1. ClV⁺ in 3C-SiC at (+2, 0, −2)% strain: our DFT code (r2SCAN) zero-phonon line 0.8921 eV, Huang-Rhys factor S 3.22, radiative lifetime 104 ns
2. OV⁰ in 3C-SiC: ΔSCF r2SCAN zero-phonon line 1.167 eV
3. NV⁻ center in diamond under (−0.5, −0.5, 0)% strain: VASP (PBE, k-mesh) zero-phonon line 1.775 eV, radiative lifetime 35.9 ns, Stark dipole along z 2.63 D
4. h-BN:C (C on B site (0,1) and N site (-1,-1)) at a lattice strain of (−0.5, −0.5)%: ΔSCF with r2SCAN (spin-purified singlet) zero-phonon line 2.592 eV